DFT results

BaCaO6Zr2 (Fm-3m) by MACE-MPA-0+D3(BJ) (machine-learned potential) (remark: doubtful: the cell and its end members may not have kept one structure) => alloy formation enthalpy from the Pm-3m parent compounds BaZrO3 and CaZrO3 4.178 meV per atom